DFT results

DFT (LDA) gives Nb4Ga3 in P6/mmm (remark: doubtful: it includes the strain energy of another functional's geometry) a heat of formation of -0.28 eV per atom.

DFT-r2SCAN gives AlIn5P2As4 in P4mm a heat of formation of -0.13 eV per atom.

AM05 gives CaSrNaKBr6 in R3 (remark: doubtful: it includes the strain energy of another functional's geometry) a heat of formation of -1.94 eV per atom.

SCAN predicts that Zr3P4 in I-43d has a heat of formation of -1.22 eV per atom.

TM predicts that SnNbHfS6 in Cm (remark: doubtful: it includes the strain energy of another functional's geometry) has a heat of formation of -1.07 eV per atom.

DFT-r2SCAN predicts that AuNi5 in P4/mmm has a heat of formation of 0.10 eV per atom.

r2SCAN+rVV10 predicts that PSnF7 in P-1 has a heat of formation of -2.74 eV per atom.

rSCAN predicts that RuAl2 in P4/mmm (remark: doubtful: it includes the strain energy of another functional's geometry) has a heat of formation of -0.56 eV per atom.